Calculated properties

| compound | symmetry | system | method | result | experiment |
|---|---|---|---|---|---|
| purple plague (AuAl2) | - | -1% isotropic strain within the (001) plane | GGA-PBEsol | theoretical density 7.755 g cm⁻³; mean NN distance 2.594 Å; shortest Al–neighbor distance in the first coordination shell 2.594 Å; distance from aluminum to the furthest atom in its first coordination sphere 2.594 Å; strain along the (001) plane normal 1.372 % | unstrained AuAl2 (C1, Fm-3m): density = 7.5 g/cm³ |
| RbNa5 | P-3m1 | - | GGA-PBEsol | theoretical density 1.257 g cm⁻³; mean NN distance 3.655 Å; cell parameter a 6.067 Å; c-axis lattice parameter 8.303 Å; mean interatomic distance between rubidium and its 8 nearest neighbouring atoms 4.046 Å; mean interatomic distance between sodium and its 8 nearest neighbouring atoms 3.797 Å | - |
| cubic TaWTiRu | F-43m | - | GGA-PBEsol | theoretical density 13.96 g cm⁻³; mean NN distance 2.707 Å; cell parameter a 6.253 Å; average distance from the Ti site to its 8 nearest neighbors 2.707 Å | - |
| AlB2-type tantalum diboride | P6/mmm | - | GGA-PBEsol | theoretical density 12.39 g cm⁻³; mean NN distance 1.997 Å; cell parameter a 3.089 Å; c-axis lattice parameter 3.285 Å; average distance from the Ta site to its 12 nearest neighbors 2.425 Å | density = 12.6 g/cm³ (298 K), a = 3.065, c = 3.283 Å (C32, 73 at% B, quenched) |
| antifluorite Na2Se | Fm-3m | - | GGA-PBEsol | theoretical density 2.665 g cm⁻³; mean NN distance 2.935 Å; cell parameter a 6.778 Å; average distance from the Na site to its 4 nearest neighbors 2.935 Å | density = 2.625 g/cm³ (283 K), a = 6.809 Å (antifluorite) |
| rhombohedral ordered Cd0.5Mg0.5S | R3m | - | GGA-PBEsol | theoretical density 3.545 g cm⁻³; mean NN distance 2.461 Å; cell parameter a 4.059 Å; c-axis lattice parameter 19.79 Å; average distance from the Mg site to its 4 nearest neighbors 2.452 Å | - |
| zinc telluride | - | -3.6% isotropic strain within the (001) plane | GGA-PBEsol | theoretical density 5.941 g cm⁻³; mean NN distance 2.600 Å; shortest Te–neighbor distance in the first coordination shell 2.600 Å; distance from tellurium to the furthest atom in its first coordination sphere 2.600 Å; strain along the (001) plane normal 4.084 % | unstrained ZnTe (F-43m): density = 5.51 g/cm³ (300 K) |
| δ-hafnium mononitride | - | uniaxial strain ∥ [001]: +3% | GGA-PBEsol | theoretical density 13.72 g cm⁻³; mean NN distance 2.241 Å; shortest N–neighbor distance in the first coordination shell 2.241 Å; distance from nitrogen to the furthest atom in its first coordination sphere 2.318 Å; average transverse strain -0.421 % | unstrained HfN (Fm-3m): density = 13.8 g/cm³ |